First-principles data

| Crystal | Case | Method | Co 3d share of the orbital emptied by vertical ionization [%] | C 2p share of the orbital emptied by vertical ionization [%] | Root-mean-square radius of the orbital emptied by vertical ionization [Å] |
|---|---|---|---|---|---|
| gaseous CoCp(NMe3) | name: (cyclopentadienyl)(trimethylamine)cobalt | ωB97M-V//ωB97X-D3(BJ) | 92 | 6 | 1.0 |